Simulation summary

Q: What does DFT-r2SCAN give for Bi5 Fe10 Mn4 Si4 (No. 65)?
A: The density is 8.67 g/cm³, the energy above competing phases is 285 meV/atom, the cohesive energy is 3.80 eV/atom and the states at Fermi level is 0.41 per eV per atom.

Task: estimate the DFT-PBEsol result for Rh1 Sb3 Y3 (No. 156).
Answer: formation energy -1.1 eV/atom